Simulation summary

* Hf3Sc3CoSb2 [P-62m]: rSCAN formation energy -0.60 eV/atom
* Sr2Sn2Bi [Cmmm]: MACE-MPA-0 (machine-learned potential) formation energy -0.58 eV/atom
* ZrNiCuSi2 [I-4m2]: DFT (LDA) formation energy -0.76 eV/atom
* TaRu2Al5 [I4/mmm]: RPA@r²SCAN formation energy -0.42 eV/atom
* Cd3SnS3Te [Amm2]: DFT-HSE06 (remark: doubtful: it includes the strain energy of another functional's geometry) formation energy -0.44 eV/atom
* Hf2Ir3Ni4 [C2/m]: PET-OMat-S (machine-learned potential) formation energy -0.40 eV/atom
* Cu3Al3SiSe8 [P-4]: DFT-r2SCAN formation energy -0.71 eV/atom
* Ca2LaGaCu2Se6 [Pm]: DFT-PBEsol formation energy -1.15 eV/atom
* MgRh5P [P4/mmm]: optB86b-vdW (remark: doubtful: it includes the strain energy of another functional's geometry) formation energy -0.34 eV/atom
* 1T-Sc2CCl2: MACE-MPA-0+D3(BJ) (machine-learned potential) formation energy -1.73 eV/atom
* Mg3HgSe2Te2 [Amm2]: DFT (LDA) (remark: doubtful: it includes the strain energy of another functional's geometry) formation energy -0.80 eV/atom
* Dy3Sc8Ni4 [Fm-3m]: DFT-PBE formation energy -0.18 eV/atom
* RbFeCl3 [Pm-3m]: DFT-r2SCAN formation energy -1.50 eV/atom
* Cs2CaCd2S4 [C2/m]: PET-OMAD-S (machine-learned potential) formation energy -1.21 eV/atom
* CaLaZn [I4mm]: RPA@r²SCAN (remark: doubtful: it includes the strain energy of another functional's geometry) formation energy -0.13 eV/atom
* Y5SiSe4 [I4/m]: DFT-HSE06 (remark: doubtful: it includes the strain energy of another functional's geometry) formation energy -1.86 eV/atom
* LaAg2Pb2 [I4/mmm]: DFT-PBEsol formation energy -0.23 eV/atom
* Zn2Ga3AlIn2 [Immm]: DFT-r2SCAN formation energy 0.15 eV/atom
* Ti4CuAl [P4/mmm]: optB88-vdW (remark: doubtful: it includes the strain energy of another functional's geometry) formation energy -0.19 eV/atom
* HfZr2Zn3 [I4/mmm], I4/mmm ordered phase, 67% dissimilar pairs: DFT-r2SCAN formation energy -0.30 eV/atom
* VWAl [P3m1]: DFT-HSE06 (remark: doubtful: it includes the strain energy of another functional's geometry) formation energy -0.23 eV/atom
* HfPdAgAl [P-43m]: DFT-HSE06 (remark: doubtful: it includes the strain energy of another functional's geometry) formation energy -0.54 eV/atom
* Ga3AlNAs3 [R3m]: DFT-HSE06 (remark: doubtful: it includes the strain energy of another functional's geometry) formation energy -0.27 eV/atom
* Ta2Ir5Mn [Amm2]: DFT-r2SCAN formation energy -0.65 eV/atom
* MgZnSiO4 [Cm]: DFT-r2SCAN formation energy -2.44 eV/atom
* Cu4GeTe5 [R-3m]: optB88-vdW (remark: doubtful: it includes the strain energy of another functional's geometry) formation energy 0.01 eV/atom
* Mo3Cr5 [P4/mmm]: DFT-PBEsol formation energy 0.08 eV/atom
* TiTaNiGa5 [P4/mmm]: WC (remark: doubtful: it includes the strain energy of another functional's geometry) formation energy -0.21 eV/atom
* La5Ga2Sn [I4/mcm]: DFT-r2SCAN formation energy -0.65 eV/atom
* ZnGeS3 [R-3]: DFT-HSE06 formation energy -0.38 eV/atom
* Al2B4N3As3 [Amm2]: DFT (LDA) (remark: doubtful: it includes the strain energy of another functional's geometry) formation energy -0.20 eV/atom
* Sr4Bi2S [I4/mmm]: TM (remark: doubtful: it includes the strain energy of another functional's geometry) formation energy -1.23 eV/atom